First-principles data

crystal  space group  case  method  remark  ΔEf [eV/atom]
Al₂SeS  Cmmm, #65  SL with (m, n) = (3, 3)  DFT-PBEsol  -  -0.7
ZrTiIr₆  Fm-3m, #225  SL with (m, n) = (1, 1)  BEEF-vdW  doubtful: it includes the strain energy of another functional's geometry  -0.7